First-principles data

| Formula | Symmetry | Case | Functional | Remark | Result |
|---|---|---|---|---|---|
| Y4AgAl3 | Pmmm | on the lattice of Sc4AgAl3 | DFT (r2SCAN) | - | density of states within about 0.2 eV of the Fermi energy 0.522 states/eV per atom |
| monoclinic Mg3AsClI2 | Pm | - | PET-OMAD-S+D3(BJ) (machine-learned potential) | - | bulk modulus B_0 24 GPa |
| SrSn4Se3S2 | Immm | - | PET-OMAD-S (machine-learned potential) | - | V/N 26 A^3/atom |
| rock-salt lead selenide | - | - | DFT-LDA | - | Γ-point frequency of the computational cell's topmost phonon branch 95.91 cm⁻¹ |
| orthorhombic AlPtMo5Nb | Pmm2 | - | DFT (PBEsol) | without LO-TO splitting | highest optical phonon frequency at Γ 342 cm⁻¹ |
| orthorhombic Zn3Sr2O5 | Immm | - | rigid-ion Morse (force field) | - | isotropic shear modulus μ (Hill approximation) 57.81 GPa; isotropic Young's modulus in the Voigt–Reuss–Hill (VRH) scheme 148.1 GPa; isotropic Poisson ratio (VRH) 0.281; longitudinal sound velocity v_l (polycrystalline) 5.690 km s⁻¹; polycrystalline transverse sound velocity 3.140 km s⁻¹; Debye temperature from elastic constants 445.5 K |
| rhombohedral BaB2GeO6 | R-3 | - | DFT (PBEsol) | - | elastic constant C33 119.0 GPa; elastic constant C44 34.22 GPa; isotropic Poisson ratio (VRH) 0.318; longitudinal sound velocity v_l (polycrystalline) 6.304 km s⁻¹; polycrystalline transverse sound velocity 3.255 km s⁻¹; Debye temperature from elastic constants 478.2 K |
| trigonal ordered In0.5Al0.5N | P3m1 | under 2.5 GPa pressure | DFT (r2SCAN) | - | lattice parameter a 3.292 angstrom; lattice parameter c 5.435 angstrom; ρ 5.530 g/cm³; mean NN distance 1.942 angstrom; d_min(Al–first shell) 1.851 angstrom; longest Al–neighbour distance in the first coordination sphere 1.976 angstrom |
| Gd3KNa2S6 | C2/m | - | DFT (PBEsol) | - | ρ 4.365 g/cm³; mean NN distance 2.795 angstrom; lattice parameter a 6.941 angstrom; b-axis lattice constant 12.02 angstrom; lattice parameter c 7.214 angstrom; conventional-cell β 108.7 degrees |
| B2Se3 | Cmc21 | - | hybrid DFT (HSE06) | - | calculated direct band gap 2.700 eV |
| Ba2InO3Br | P4/nmm | -2% biaxial strain in the (001) plane | DFT (PBEsol) | - | lowest q = 0 optical phonon frequency ν_opt (minus sign if imaginary) 37.63 cm⁻¹; ε_∞ (isotropic average) 4.407; static refractive index n(0) averaged over directions 2.099; linear birefringence (e-ray index minus o-ray index) -0.002 |
| monoclinic ordered CdAs0.5P1.5 | C2 | - | DFT (PBEsol) | - | V/N 22 A^3/atom |
| orthorhombic SnInPd | Ima2 | - | PET-OMat-S (machine-learned potential) | - | V/N 21 A^3/atom |
| CsRb2InI6 | R3 | - | DFT (PBEsol) | - | elastic constant C33 8.40 GPa; elastic constant C44 4.46 GPa; isotropic Poisson ratio (VRH) 0.366; longitudinal sound velocity v_l (polycrystalline) 1.835 km s⁻¹; polycrystalline transverse sound velocity 0.843 km s⁻¹; Debye temperature from elastic constants 76.61 K |
| rhombohedral NiV3Ta2 | R-3m | - | optB88-vdW | - | enthalpy of formation -0.1 eV/atom |
| RbAu3Si | R3m | +1.5% biaxial strain in the (11-20) plane, other dimensions held | hybrid DFT (HSE06) | - | calculated band gap 0.3 eV |
| tetragonal HfCo2Si2 | I4/mmm | - | DFT (PBEsol) | - | V/N 13 A^3/atom |
| tetragonal Li2SrTe2 | I4/mmm | - | DFT (PBEsol) | - | enthalpy of formation -1.2 eV/atom |
| LuCuO2 | R-3m | -1% biaxial strain in the (10-10) plane | MS0 | - | elastic strain energy 3.472 meV/atom; ⟨σ_∥⟩ (tension positive) -3.115 GPa |
| trigonal AlSc2Y3N6 | P3m1 | - | DFT (PBEsol) | doubtful: the gap is so narrow that the bands may be crossed or inverted | calculated band gap 0.0 eV |
| monoclinic ordered LiSn0.5Ge0.5Se1.5S0.5 | Cm | - | SevenNet-l3i5 (machine-learned potential) | - | bulk modulus B_0 21 GPa |
| 3C-OsBaO3 | - | - | DFT (r2SCAN) | without LO-TO splitting | highest optical phonon frequency at Γ 554 cm⁻¹ |
| BaLa2Ag | P4mm | - | DFT (r2SCAN) | - | ab-plane ρ × λ 18.50 10⁻¹⁶ Ω m²; out-of-plane (c-axis) ρλ product 17.80 10⁻¹⁶ Ω m² |
| NiAg3In2 | P2/m | - | SevenNet-l3i5 (machine-learned potential) | - | V/N 18 A^3/atom |
| HfCd | P4/nmm | - | DFT (PBEsol) | - | density of states within about 0.2 eV of the Fermi energy 0.658 states/eV per atom; isotropic shear modulus μ (Hill approximation) 36.61 GPa; isotropic Young's modulus in the Voigt–Reuss–Hill (VRH) scheme 97.35 GPa; elastic constant C11 167.9 GPa; elastic constant C12 38.12 GPa; elastic constant C13 85.34 GPa |
| Hf2ZrTiN4 | Cmmm | - | PBEsol+DMFT | - | calculated band gap 0.0 eV |
| tetragonal PtNb | P4/mmm | - | HISS | - | bulk modulus B_0 267 GPa |
| cubic Zr3ZnO | Pm-3m | - | r²SCAN+rVV10 | - | V/N 17 A^3/atom |
| orthorhombic AuAg2 | Immm | - | EAM (force field) | - | V/N 17 A^3/atom |
| tetragonal In2Pt3W | P4/mmm | - | hybrid DFT (HSE06) | without LO-TO splitting | highest optical phonon frequency at Γ 162 cm⁻¹ |
| CoRu3Ni4 | P4/mmm | - | DFT (PBEsol) | - | enthalpy of formation 0.1 eV/atom |
| Rb4H4TeSSe2 | Cm | - | HSE12s | - | polycrystalline transverse sound velocity 1.227 km s⁻¹; Debye temperature from elastic constants 130.4 K |